Simulation summary

[PET-OMat-S (machine-learned potential)] ScIr2NiB (P4/mmm), neutral B-on-Ni antisite, 30-atom cell, from the pure elements: defect formation energy = 0.4 eV
[N12] Ca2AuGa (Fm-3m), neutral Ga vacancy defect, 32-atom cell, from the pure elements (remark: doubtful: it includes the strain energy of another functional's geometry): defect formation energy = 0.8 eV
[DFT (LDA)] MgNb2Ir3 (P4/mmm), neutral Nb-on-Mg antisite, 24-atom cell, from the pure elements (remark: doubtful: it includes the strain energy of another functional's geometry): defect formation energy = -0.2 eV
[r2SCAN+SOC] Sr2ScPt4Zn3 (P-4m2), neutral Zn on the Sc site, 40-atom cell, from the pure elements (remark: doubtful: it includes the strain energy of another functional's geometry): defect formation energy = 1.0 eV
[DFT (LDA)] MoIr7 (Fm-3m), neutral Ir vacancy (next to 10 Ir and 2 Mo), 32-atom cell, Ir-rich (remark: doubtful: it includes the strain energy of another functional's geometry): defect formation energy = 2.8 eV
[DFT (PBEsol)] La8Ge5Sb (I-4), neutral La self-interstitial, 28-atom cell, from the pure elements: defect formation energy = 1.6 eV
[N12] Ag4InBi (F-43m), neutral Ag on the In site, 24-atom cell, from the pure elements: defect formation energy = 0.5 eV
[DFT (r2SCAN)] AuAg5Te8 (I-4), neutral Ag interstitial, 28-atom cell, from the pure elements: defect formation energy = 0.2 eV